DFT results

amorphous InGaZnO4 of low density (5.53 g/cm³), O atom (bonded to 2 Ga and 1 Zn; 2.95 Å from the defect) at an O vacancy (charge +2; the missing O was bonded to 1 In, 2 Ga and 1 Zn; nearest metals Ga at 2.1 Å, Ga at 2.2 Å, In at 2.5 Å, Zn at 2.8 Å and Ga at 3.7 Å) by LAK on r2SCAN geometries (remark: such values missed their lab check; a learned potential made the glass) => electric quadrupole coupling constant C_Q of the O-17 nucleus -5.93 MHz